Simulation summary

DFT-r2SCAN gives BePdSi2Th in I-4m2, No. 119 a volume of 16.8 Å³/atom.
DFT-r2SCAN gives B2NbW in Amm2, No. 38 an electrons per atom (filled shells, Nb 4d) of 4.2, a band centre from the Fermi level (filled shells, Nb 4d) of -3.81 eV, an electrons per atom (filled shells, W 5d) of 4.9, a band centre from the Fermi level (filled shells, W 5d) of -3.84 eV, an electrons per atom (filled shells, B 2p) of 2.5 and a band centre from the Fermi level (filled shells, B 2p) of -5.35 eV.